{"compound": "Ag2MgGeTe4", "space_group": "I-42m", "method": "DFT (r2SCAN)", "clamped-ion permittivity ε∞ computed with the r2SCAN functional": 10.27}
{"compound": "Ho3 Y1", "space_group": "P63/mmc", "method": "DFT (PBEsol)", "remark": "4f moments left out", "net magnetization [μ_B/atom]": 0.00}
{"compound": "InAlSeS2", "space_group": "Cc", "method": "DFT (r2SCAN)", "clamped-ion permittivity ε∞ computed with the r2SCAN functional": 5.40}
{"compound": "Al4 Fe4 Ga4 Sc1(100) slab", "space_group": "I4/mmm", "method": "DFT (r2SCAN)", "surface energy [J/m²]": 1.46}
{"compound": "Nb1 Ni1 P2", "space_group": "Pnma", "method": "DFT (r2SCAN)", "net magnetization [μ_B/atom]": 0.00}
{"compound": "HgCdS2", "space_group": "Pna21", "method": "AMSET without the carriers' screening of phonons (r2SCAN's bands fitted to HSE06's, with spin-orbit coupling)", "AMSET-calculated hole mobility μh at 600 K [cm²/Vs]": 5, "maximum p-type power factor at 600 K from AMSET [μW/(cm K²)]": 9.8, "thermoelectric power from AMSET for 10¹⁹ holes/cm³ at 600 K [μV/K]": 475, "ZT_max (p-type, T = 600 K, κph assumed)": 0.42, "hole mobility μh at 600 K along the second-highest-mobility axis (AMSET) [cm²/Vs]": 5, "hole POP scattering rate at 600 K (undoped crystal) [per ps]": 293.5}
{"compound": "Ga1 Mg2", "space_group": "P-62c", "method": "DFT (PBEsol)", "resistivity of a square wire of width 8 nm at 300 K [μΩ·cm]": 44.2}
{"compound": "In3 O6 V1", "space_group": "Ia-3", "method": "DFT (r2SCAN)", "calculated Eg [eV]": 0.54}
{"compound": "Bi3 In4 Pb1", "space_group": "I4/mcm", "method": "DFT (r2SCAN)", "signed spin polarisation of the current (majority +, minority −) [%]": 0.00, "smallest principal value of the plasma frequency tensor [eV]": 2.38, "largest principal plasma frequency [eV]": 4.38, "resistivity–MFP product [10⁻¹⁶ Ω m²]": 23.1, "resistivity–mean free path product along the most favorable axis [10⁻¹⁶ Ω m²]": 17.9, "ρλ along the worst axis [10⁻¹⁶ Ω m²]": 54.2}
{"compound": "double perovskite Ca2AlNbO6", "method": "DFT (r2SCAN)", "a-axis lattice thermal conductivity at 300 K (r2SCAN, phonon BTE) [W/m-K]": 6.60, "κL along b at 300 K (r2SCAN, phonon BTE) [W/m-K]": 6.33, "κL along c at 300 K (r2SCAN-BTE) [W/m-K]": 6.63, "MFP below which phonons contribute 50% of κ_lat at 300 K (r²SCAN, BTE) [nm]": 34.1, "κL (avg., isotopically pure, 300 K, r2SCAN-BTE) [W/m-K]": 6.66, "four-phonon contribution to the total scattering rate of heat-carrying phonons at 300 K (BTE, r2SCAN) [%]": 6.8}
{"compound": "In3 Sc3 Zr2", "space_group": "P63/mcm", "method": "DFT (r2SCAN)", "net magnetization [μ_B/atom]": 0.00}
{"compound": "V-phase Ti4Ni4Si7", "method": "DFT (r2SCAN)", "volume per atom [Å^3/atom]": 12.8}
{"compound": "Sc2 Sn1 Te4", "space_group": "C2/m", "method": "r2SCAN+rVV10", "volume per atom [Å^3/atom]": 31.3}
{"compound": "Hf2Pd2Au", "space_group": "Cmcm", "method": "DFT (r2SCAN)", "net magnetization [μ_B/atom]": 0.00}
{"compound": "Fe3 Pd4(112) slab", "space_group": "C2/m", "method": "DFT (r2SCAN)", "surface energy [J/m²]": 1.69}
{"compound": "ZrSnO4", "space_group": "Cmmm", "method": "HSEsol", "calculated Eg [eV]": 4.00}
{"compound": "Cl2 Pd1 Te1", "space_group": "P-1", "method": "rev-vdW-DF2", "formation energy from the elements [eV/atom]": -0.61}
{"compound": "Mn3 Ni34 O40", "space_group": "I4/mmm", "method": "r2SCAN+U", "maximum local magnetic moment [Bohr magnetons]": 2.66, "magnetization [T]": 0.05, "energy change from FM to the most stable non-FM ordering [meV per magnetic atom]": -96}
{"compound": "S2 Si1", "space_group": "P63mc", "method": "HSE06+D3", "formation energy from the elements [eV/atom]": -0.71, "measured": "S2 Si1 (Ibam): formation enthalpy -250.6 kJ/mol (298 K)"}
{"compound": "Sb1 Sc2 Se1", "space_group": "Pmmn", "method": "DFT (r2SCAN)", "spectral width of the hyperbolic region [eV]": 0.00, "chroma C*": 2, "lightness in CIE L*a*b* colour space": 67, "a*": -1, "color coordinate b*": -2, "lowest principal plasma energy [eV]": 2.82}
{"compound": "hexagonal YGaO3", "space_group": "P63cm", "system": "wavelength: 213, thickness: 1000, diameter: 30, bias: 2, gap: HSE06, bands: semilocal, electron mobility: 100, hole mobility: 10, permittivity: 13.8", "method": "a device simulation on DFT inputs", "remark": "with an input set by hand", "electron drift mobility in the photodiode [cm²/Vs]": 100.0, "μh (photodiode) [cm²/Vs]": 10.0}
{"compound": "Al5 Nb1 Ti2", "space_group": "P4/mmm", "method": "DFT (r2SCAN)", "remark": "the magnetic order is undecided", "net magnetization [μ_B/atom]": 0.04}
{"compound": "Cu3 O5 Ra2", "space_group": "Cmmm", "method": "Boltzmann equation in the hybrid HSE06", "off-diagonal fraction κOD/κL at 300 K from phonon Boltzmann transport at the HSE06 level [%]": 8.99, "HSE06-BTE average phonon linewidth normalized by frequency at 300 K [%]": 3.38}
{"compound": "MgHgGe2P4", "space_group": "I-4", "method": "DFT (r2SCAN)", "ρ_calc [g/cc]": 4.62, "decomposition energy ΔEd (compound minus competing phases) [meV atom⁻¹]": 41, "cohesive energy per atom [eV/atom]": 3.14}
{"compound": "Ca3 Ga4 Rh4", "space_group": "I-43m", "method": "Meep, on r2SCAN", "extinction ratio of the wire-grid polariser at a wavelength of 193 nm [dB]": 13.1, "transmission of the wire grid at 193 nm [%]": 24}
{"compound": "N3 P1 Si1", "space_group": "P21", "method": "hybrid DFT (HSE06)", "net magnetization [μ_B/atom]": 0.00}
{"compound": "Mg3 O11 Ta6", "space_group": "P-3m1", "method": "r2SCAN+rVV10", "formation energy from the elements [eV/atom]": -2.72}
{"compound": "Ca1 O4 Sr1", "space_group": "C2", "system": "temperature: 600, bands: hse06, doping: 19", "method": "Boltzmann transport at a constant relaxation time (r2SCAN's bands fitted to HSE06's, with spin-orbit coupling)", "Seebeck coefficient at 600 K and an electron concentration of 10¹⁹ cm⁻³ in the constant relaxation time approximation [μV/K]": -499, "m*_cond (10¹⁹ electrons/cm³, 600 K) [m₀]": 1.32, "complexity factor at 600 K under 10¹⁹ cm⁻³ electron doping": 2.5, "n-type PF_max (600 K, τ = 10 fs) [μW/(cm K²)]": 31.4, "doping-optimised n-type power factor along the most favourable axis at 600 K for a 10 fs scattering time [μW/(cm K²)]": 73.0, "best-to-worst-axis S²σ ratio at 600 K, at the electron concentration that maximises the best-axis S²σ": 8.3}
{"compound": "Ca1 Ge1 Te2", "space_group": "Pm", "method": "hybrid DFT (HSE06)", "calculated Eg^dir [eV]": 1.39, "calculated band gap including spin-orbit coupling [eV]": 1.14, "ρ_calc [g/cc]": 4.93, "decomposition energy ΔEd (compound minus competing phases) [meV atom⁻¹]": 41}
{"compound": "Pb1 Te1 Y2", "space_group": "P4/mmm", "system": "temperature: 300", "method": "r2SCAN+rVV10", "four-phonon contribution to the total scattering rate of heat-carrying phonons at 300 K (BTE, r2SCAN) [%]": 12.0, "MFP below which phonons contribute 50% of κ_lat at 300 K (r²SCAN, BTE) [nm]": 55.9}
{"compound": "Al2 Zn1(10-10) slab", "space_group": "P-3m1", "method": "DFT (r2SCAN)", "surface energy [J/m²]": 0.89}
{"compound": "AgZnInTe3", "space_group": "Cm", "method": "hybrid DFT (HSE06)", "highest Γ-point phonon frequency without LO–TO splitting (HSE06) [1/cm]": 184, "HSE06 integrated intensity of the strongest infrared band [km/mol per formula unit]": 147, "total IR intensity per unit volume (HSE06) [km/mol per Å³]": 3.79, "HSE06 IR intensity ratio I_max/ΣI [%]": 20}